First-principles data

1. orthorhombic CsAgI2 in Cmc2_1: derived from r²SCAN and from the RPA on the volume (on r²SCAN's orbitals) relative shrinkage in the random-phase approximation (RPA) 5.0 %
2. monoclinic NaLiHgGe in P2_1/m: r²SCAN+rVV10 net magnetization 0.0 μB/atom
3. cubic AlO(NO3) in F-43m: r2SCAN calculated density 2.11 g/cm^3, E_compound − E_competing phases 244 meV per atom, atomization energy per atom 4.52 eV atom⁻¹
4. tetragonal (ClF6)(BF4) in P4/n, (102) surface: r2SCAN surface energy 0.2 J/m2
5. hexagonal Nb4VN6 in P6_322, double counting: fixed, bands: pbesol, kelvin: 600: PBEsol+DMFT at 600 K with a fixed double counting DMFT magnetic-ion character of the band-edge states (lesser of the two edge values, 0 if there is no gap or a broad band defines it) 0.00 %
6. B2 CoAl, double counting: fixed, bands: pbesol, kelvin: 600: PBEsol+DMFT at 600 K with a fixed double counting DMFT magnetic-ion character of the band-edge states (lesser of the two edge values, 0 if there is no gap or a broad band defines it) 0.00 %
7. orthorhombic TiP3N6 in Pnnm: r²SCAN+rVV10 V/N 11 Å³/atom
8. Mo5Ga2 in P2/m, no spin: r2SCAN calculated density 9.74 g/cm^3, atomization energy per atom 4.99 eV atom⁻¹, N(EF) 0.426 per eV per atom
9. orthorhombic WFeSi in Pnma: r2SCAN V/N 13 Å³/atom
10. tetragonal HfV2C in P4/nmm: r2SCAN largest atom-resolved magnetic moment 1.03 μ_B, magnetisation μ0M 0.00 T, Fermi-level spin polarization magnitude 0.00 %
11. monoclinic Ga3Te4I in C2: r²SCAN+rVV10 shear elastic modulus 16 GPa, modulus of elasticity in tension 40 GPa
12. MgVO2 in I41/amd, transition: Néel: HSE06 fit to orders mean-field T_N from exchange constants fitted to magnetic orderings in HSE06 736 K, paramagnetic Curie temperature θp by energy-mapping analysis with HSE06 -1184 K, HSE06 spin-wave bandwidth from exchange constants fitted to magnetic orderings 161 meV, spin-wave velocity vsw from exchange constants fitted to magnetic orders in HSE06 51.5 km/s